Formula	Symmetry	Case	Theory	Remark	Result
cubic zinc sulfide	-	diffusion of the Cl_S-V_S complex, path: the lowest for long-range travel, charge +1	r2SCAN	not checked against measurements	migration barrier 2.65 eV
diffusion of the interstitial C along the Σ3 (111)[1-10] symmetric tilt grain boundary in CsCl-type RhAl	-	-	PBEsol	not checked against measurements	migration barrier along [1-10] 0.77 eV; migration barrier along [11-2] 0.77 eV; lowest activation energy for migration along the boundary minus that in the bulk 0.24 eV; migration barrier in the easiest direction minus the bulk's, plus the segregation energy -1.90 eV
PdAl	P2₁3, cubic	palladium interstitial	PBEsol	the same calculation in r2SCAN missed its lab check on diffusion in compounds	migration barrier 0.70 eV; activation enthalpy of diffusion, ΔHf + ΔHm, at stoichiometry and 300 °C 4.18 eV
hexagonal lanthanum oxide	P-3m1, trigonal	hydrogen hopping between interstitial positions, path: the lowest for long-range travel within one plane, charge +1	PBEsol	not checked against measurements	migration barrier 0.35 eV
Ta2N	P-31m	W migration by the vacancy mechanism, on Ta's site, paired with a vacancy of Ta	RPBE on r2SCAN geometries	not checked against measurements; activation energies built on it missed their lab check	Em in the (001) plane 3.52 eV; upper bound on the 3D migration barrier 4.07 eV; energy of the highest solute–vacancy exchange transition state above the lowest-energy solute–vacancy pair 3.52 eV
Mo	Im-3m	Cu migration by the vacancy mechanism, on Mo's site, paired with a vacancy of Mo	PBEsol on r2SCAN geometries	not checked against measurements	Em (3D) 1.20 eV; energy of the highest solute–vacancy exchange transition state above the lowest-energy solute–vacancy pair 0.48 eV; solute–vacancy binding energy (positive = attractive) 0.18 eV
zirconium diboride	P6/mmm, hexagonal	nickel hopping between interstitial positions	HSE06 on r2SCAN geometries	not checked against measurements; a hybrid on so coarse a k-mesh is unreliable in a metal	Em in the (001) plane 1.64 eV
the V vacancy on Si/V-terminated C40 VSi2(11-20)	-	ideal cut, lowest-energy termination	PBEsol	the same calculation in r2SCAN missed its lab check on pure metals' adatoms; a lower path may exist; a lower form of the defect may exist; may include the magnetism of the slab's underside; uses lower magnetic states in which it wasn't relaxed; this ideal face wouldn't be stable in equilibrium	migration barrier along [001] 4.00 eV; ΔEf + ΔEm for diffusive transport along [001], stoichiometric crystal at 300 °C 4.22 eV
diffusion of the Si vacancy in bulk tetragonal MoSi2	-	-	r2SCAN+rVV10	the same calculation in r2SCAN missed its lab check	migration energy 0.59 eV
nickel monoaluminide	Pm-3m, cubic	sodium diffusing by the vacancy mechanism, on the Ni sublattice, in a pair with one Ni vacancy	optB86b-vdW on r2SCAN geometries	not checked against measurements; an upper bound; activation energies built on it missed their lab check	Em (3D) 2.56 eV; energy of the highest solute–vacancy exchange transition state above the lowest-energy solute–vacancy pair 1.14 eV
Ti₂CN	I4₁/amd, tetragonal	silver hopping between interstitial positions, atomically ordered alloy	HSE06 on r2SCAN geometries	not checked against measurements; a hybrid on so coarse a k-mesh is unreliable in a metal	migration energy along [100] 1.39 eV
wurtzite zinc oxide	-	diffusion of the Na_Zn-V_Zn complex, path: the lowest for long-range travel within one plane, charge -3	PBEsol	the pair may not be bound; not checked against measurements	migration barrier 1.12 eV